Simulation summary

Q: What does ωB97M-V//ωB97X-D3(BJ) give for AlH2Cl⁺ → AlH2⁺ + Cl (gas phase) (remark: not checked against measurements)?
A: The ΔE of dissociation at 0 K is 1.45 eV.

Q: What does ωB97M-V//ωB97X-D3(BJ) give for the gas-phase dissociation AsOF2⁺ → AsOF + F⁺ (remark: not checked against measurements)?
A: The ΔE of dissociation at 0 K is 8.82 eV.

Task: estimate the ωB97M-V//ωB97X-D3(BJ) result for the gas-phase dissociation SnH3(NHtBu)⁺ → SnH3⁺ + NHtBu (remark: not checked against measurements).
Answer: ΔE of dissociation at 0 K 2.68 eV

Task: estimate the ωB97M-V//ωB97X-D3(BJ) result for the gas-phase dissociation V(SH)2⁻ → V(SH) + SH⁻ (remark: not checked against measurements).
Answer: ΔE of dissociation at 0 K 2.75 eV